First-principles data

With vdW-DF-cx, we obtain for ordered GaTa0.5Nb0.5O4 [I-42d] (remark: doubtful: it includes the strain energy of another functional's geometry) an energy of mixing from GaNbO4 and GaTaO4 in the I-4m2 structure of 0.412 meV/atom.